Task: estimate the PBEsol on HSE06 geometries result for a palladium substitutional on titanium (PdTi) in antiferrodistortive O3SrTi (charge -1, spin 1/2, about C1 symmetry, nucleus: Pd with 6 O at 1.99 to 2.13 Å, part of the defect and with the most spin) (remark: transition-metal guests' couplings missed their lab check; some of the distortion may be the host's own; the orbital term is left out, and may be large).
Answer: anisotropic hyperfine parameter b for ¹⁰⁵Pd (A∥ = a + 2b) -34.5 MHz

Task: estimate the DD-PBE0 on HSE06 geometries result for Pd on C's site in C (space group Fd-3m) (charge +1, spin 1/2, about C3v symmetry, nucleus: Pd with 12 C at 1.85 to 2.56 Å, part of the defect, 1.86 Å from the atom with the most spin) (remark: transition-metal guests' couplings missed their lab check; the orbital term is left out, and may be large).
Answer: anisotropic hyperfine parameter b for ¹⁰⁵Pd (A∥ = a + 2b) -48.8 MHz